Computed values

RPBE run on Pd7B3 (space group P63mc), (10-10) surface finished: adsorption energy of atomic hydrogen at the GGA-RPBE level = -0.09 eV, OH adsorption energy (RPBE) = -0.29 eV, RPBE adsorption energy difference ΔE_H − ΔE_OH = 0.20 eV